Calculated properties

## Si2N2O (#36), substitutional Mn on the Si site (Mn_Si), charge -1, spin 2, about C1 symmetry, nucleus: Mn with 1 O at 1.81 Å and 3 N at 1.87 to 1.96 Å, part of the defect and with the most spin
DD-PBE0 on HSE06 geometries results
remark: transition-metal guests' couplings missed their lab check; the orbital term is left out, and may be large
isotropic hyperfine constant a of ⁵⁵Mn: -116 MHz
axial hyperfine constant b(⁵⁵Mn) (A∥ = A_iso + 2b): -24.1 MHz